DFT results

r2SCAN with a full core hole gives an O atom (neighbours Ga at 1.90 Å (which has 4 O), Ga at 1.91 Å (4 O), Ga at 1.92 Å (4 O)) in amorphous GaZnO_x (Ga/Zn = 2/1) (defect-free quenched configuration #7, spectral broadening 1 eV, measured ZnO peak used as the energy calibration standard) (remark: not checked against measurements; a learned potential made the glass) a maximum cross section σ$_{max}$ of the sole O K-edge absorption peak of 1.69 Mb.
r2SCAN with half a core hole predicts that an O atom (neighbours Ga at 1.82 Å (which has 4 O), Zn at 1.89 Å (4 O), Zn at 1.90 Å (5 O)) in reduced-density amorphous InGaZnO$_4$ (ρ = 5.53 g cm⁻³) (defect-free quenched configuration #6, spectral broadening 1 eV, measured ZnO peak used as the energy calibration standard) (remark: not checked against measurements; a learned potential made the glass) has an O K-edge σ$_{abs}$ at peak 1 of 2 of 1.16 Mb and a σ$_{abs}$ at O K-edge peak 2 of 2 of 0.50 Mb.
r2SCAN with half a core hole gives an O atom (neighbours Ga at 1.88 Å (which has 4 O), Ga at 1.95 Å (3 O), Zn at 2.01 Å (5 O), In at 2.32 Å (5 O); 2.52 Å from the defect) at an O vacancy (charge 0; the missing O was bonded to 2 In, 1 Ga and 1 Zn; nearest metals Zn at 1.5 Å, Ga at 1.7 Å, In at 2.2 Å, In at 2.7 Å and In at 3.2 Å) in amorphous InGaZnO_x (In/Ga/Zn molar ratio 3/2/1) (broadening width 1 eV, energies corrected to reproduce the experimental peak in ZnO) (remark: not checked against measurements; a learned potential made the glass) an O K-edge σ$_{abs}$ at peak 1 of 2 of 1.21 Mb and a σ$_{abs}$ at O K-edge peak 2 of 2 of 0.97 Mb.
LAK with a full core hole on r2SCAN geometries gives an O atom (neighbours Zn at 1.92 Å (which has 4 O), In at 2.06 Å (5 O), In at 2.18 Å (5 O), In at 2.59 Å (4 O); 3.6 Å from the defect) at an O vacancy (charge 0; the missing O was bonded to 2 In, 1 Ga and 1 Zn; nearest metals In at 1.7 Å, In at 1.9 Å, Zn at 2.6 Å, Ga at 3.2 Å and Ga at 3.3 Å) in amorphous InGaZnO_x (In/Ga/Zn molar ratio 5/1/3) (broadening width 1 eV, energies corrected to reproduce the experimental peak in ZnO) (remark: not checked against measurements; a learned potential made the glass) an O K-edge σ$_{abs}$ at peak 1 of 4 of 0.83 Mb, a σ$_{abs}$ at O K-edge peak 2 of 4 of 0.61 Mb, an O K-edge XANES intensity at the top of peak 3 of 4 (as a cross section) of 0.66 Mb and a cross section at the 4th of 4 maxima in the O K-edge XANES of 0.36 Mb.
r2SCAN with half a core hole predicts that an O atom (neighbours Ga at 1.79 Å (which has 4 O), Zn at 1.94 Å (5 O), Ga at 1.97 Å (6 O)) in amorphous GaZnO_x (Ga/Zn = 5/1) (defect-free quenched configuration #3, spectral broadening 1 eV, measured ZnO peak used as the energy calibration standard) (remark: not checked against measurements; a learned potential made the glass) has an O K-edge σ$_{abs}$ at peak 1 of 4 of 1.12 Mb, a σ$_{abs}$ at O K-edge peak 2 of 4 of 1.04 Mb, an O K-edge XANES intensity at the top of peak 3 of 4 (as a cross section) of 0.82 Mb and a cross section at the 4th of 4 maxima in the O K-edge XANES of 0.68 Mb.
r2SCAN with a full core hole predicts that an O atom (neighbours Zn at 2.04 Å (which has 4 O), In at 2.17 Å (5 O), In at 2.18 Å (5 O), In at 2.50 Å (5 O); 2.21 Å from the defect) at an O vacancy (charge +2; the missing O was bonded to 3 In and 1 Zn; nearest metals Zn at 2.1 Å, In at 2.4 Å, In at 2.5 Å, In at 3.0 Å and Zn at 3.7 Å) in amorphous InZnO_x (In/Zn = 2/1) (broadening width 1 eV, energies corrected to reproduce the experimental peak in ZnO) (remark: not checked against measurements; a learned potential made the glass; includes a lasting rearrangement of the glass) has an O K-edge σ$_{abs}$ at peak 1 of 3 of 1.00 Mb, a σ$_{abs}$ at O K-edge peak 2 of 3 of 0.81 Mb and an O K-edge XANES intensity at the top of peak 3 of 3 (as a cross section) of 0.63 Mb.
LAK with a full core hole on r2SCAN geometries gives an O atom (neighbours Zn at 2.00 Å (which has 4 O), In at 2.12 Å (5 O), In at 2.20 Å (4 O), Zn at 2.27 Å (5 O); 2.88 Å from the defect) at an O vacancy (charge 0; the missing O was bonded to 3 In and 1 Zn; nearest metals Zn at 1.9 Å, In at 1.9 Å, In at 2.1 Å, In at 2.3 Å and Ga at 3.3 Å) in amorphous InGaZnO_x (In/Ga/Zn molar ratio 2/1/3) (broadening width 1 eV, energies corrected to reproduce the experimental peak in ZnO) (remark: not checked against measurements; a learned potential made the glass) an O K-edge σ$_{abs}$ at peak 1 of 5 of 0.52 Mb, a σ$_{abs}$ at O K-edge peak 2 of 5 of 0.71 Mb, an O K-edge XANES intensity at the top of peak 3 of 5 (as a cross section) of 0.86 Mb, a cross section at the 4th of 5 maxima in the O K-edge XANES of 0.78 Mb and a cross section at the 5th of 5 maxima in the O K-edge XANES of 0.32 Mb.
LAK with a full core hole on r2SCAN geometries gives an O atom (of a hydroxyl; neighbours Ga at 1.86 Å (which has 4 O), Zn at 2.00 Å (4 O); H at 0.975 Å; 0.97 Å from the defect) at interstitial H (charge +1; as a hydroxyl; nearest metals Ga at 2.4 Å, Zn at 2.4 Å, Ga at 2.9 Å, Zn at 3.0 Å and In at 3.3 Å) in amorphous In-Ga-Zn oxide (In:Ga:Zn = 2:1:2) (1 eV broadening, energy scale calibrated to ZnO's measured peak) (remark: not checked against measurements; a learned potential made the glass) an O K-edge σ$_{abs}$ at peak 1 of 3 of 1.66 Mb, a σ$_{abs}$ at O K-edge peak 2 of 3 of 0.58 Mb and an O K-edge XANES intensity at the top of peak 3 of 3 (as a cross section) of 0.48 Mb.
r2SCAN with half a core hole predicts that an O atom (neighbours Ga at 1.86 Å (which has 4 O), In at 2.09 Å (5 O), In at 2.12 Å (6 O)) in amorphous InGaO_x (In/Ga = 1/1) (defect-free quenched configuration #8, spectral broadening 1 eV, measured ZnO peak used as the energy calibration standard) (remark: not checked against measurements; a learned potential made the glass) has an O K-edge σ$_{abs}$ at peak 1 of 4 of 0.92 Mb, a σ$_{abs}$ at O K-edge peak 2 of 4 of 1.14 Mb, an O K-edge XANES intensity at the top of peak 3 of 4 (as a cross section) of 0.65 Mb and a cross section at the 4th of 4 maxima in the O K-edge XANES of 0.39 Mb.
r2SCAN with a full core hole gives an O atom (neighbours Ga at 1.81 Å (which has 4 O), Ga at 1.84 Å (4 O), Ga at 1.95 Å (4 O)) in amorphous Ga$_2$O$_3$ (a-Ga$_2$O$_3$) (defect-free quenched configuration #7, spectral broadening 1 eV, measured ZnO peak used as the energy calibration standard) (remark: not checked against measurements; a learned potential made the glass) an O K-edge σ$_{abs}$ at peak 1 of 3 of 1.07 Mb, a σ$_{abs}$ at O K-edge peak 2 of 3 of 1.09 Mb and an O K-edge XANES intensity at the top of peak 3 of 3 (as a cross section) of 1.05 Mb.
LAK with a full core hole on r2SCAN geometries predicts that an O atom (neighbours In at 2.03 Å (which has 6 O), In at 2.04 Å (5 O), In at 2.10 Å (5 O)) in amorphous In-Zn oxide (In:Zn = 5:1) (defect-free, quenched sample 3, 1 eV broadening, energy scale calibrated to ZnO's measured peak) (remark: not checked against measurements; a learned potential made the glass) has an O K-edge σ$_{abs}$ at peak 1 of 3 of 0.95 Mb, a σ$_{abs}$ at O K-edge peak 2 of 3 of 0.84 Mb and an O K-edge XANES intensity at the top of peak 3 of 3 (as a cross section) of 0.40 Mb.
r2SCAN with half a core hole predicts that an O atom (neighbours Ga at 1.89 Å (which has 5 O), Ga at 1.97 Å (4 O), Zn at 2.05 Å (4 O), Zn at 2.11 Å (4 O)) in amorphous Ga-Zn oxide (Ga:Zn = 1:1) (defect-free, quenched sample 7, 1 eV broadening, energy scale calibrated to ZnO's measured peak) (remark: not checked against measurements; a learned potential made the glass) has a maximum cross section σ$_{max}$ of the sole O K-edge absorption peak of 1.31 Mb.
LAK with a full core hole on r2SCAN geometries predicts that an O atom (neighbours Ga at 1.95 Å (which has 5 O), In at 2.14 Å (5 O), In at 2.23 Å (6 O)) in amorphous InGaO_x (In/Ga = 1/2) (defect-free quenched configuration #5, spectral broadening 1 eV, measured ZnO peak used as the energy calibration standard) (remark: not checked against measurements; a learned potential made the glass) has an O K-edge σ$_{abs}$ at peak 1 of 3 of 0.83 Mb, a σ$_{abs}$ at O K-edge peak 2 of 3 of 0.84 Mb and an O K-edge XANES intensity at the top of peak 3 of 3 (as a cross section) of 0.34 Mb.
r2SCAN with half a core hole predicts that an O atom (neighbours Ga at 1.88 Å (which has 4 O), Zn at 2.09 Å (4 O), In at 2.21 Å (5 O), Ga at 2.23 Å (5 O); 2.1 Å from the defect) at an O vacancy (charge +2; the missing O was bonded to 1 In and 2 Ga; nearest metals In at 2.0 Å, Ga at 2.3 Å, Ga at 2.5 Å, Ga at 3.5 Å and Ga at 3.7 Å) in amorphous In-Ga-Zn oxide (In:Ga:Zn = 2:3:1) (1 eV broadening, energy scale calibrated to ZnO's measured peak) (remark: not checked against measurements; a learned potential made the glass; includes a lasting rearrangement of the glass) has an O K-edge σ$_{abs}$ at peak 1 of 2 of 1.81 Mb and a σ$_{abs}$ at O K-edge peak 2 of 2 of 0.61 Mb.
r2SCAN with a full core hole predicts that an O atom (neighbours In at 2.04 Å (which has 6 O), In at 2.07 Å (5 O), In at 2.18 Å (6 O)) in amorphous InGaZnO_x (In/Ga/Zn molar ratio 4/1/1) (defect-free quenched configuration #6, spectral broadening 1 eV, measured ZnO peak used as the energy calibration standard) (remark: not checked against measurements; a learned potential made the glass) has an O K-edge σ$_{abs}$ at peak 1 of 2 of 1.16 Mb and a σ$_{abs}$ at O K-edge peak 2 of 2 of 0.81 Mb.